First-principles data

Al3 Ge2 Mg3 Pt1 [P-62m] by r2SCAN meta-GGA -> interband ε_2 at 3 eV 27, interband ε_2 at 5 eV 7.7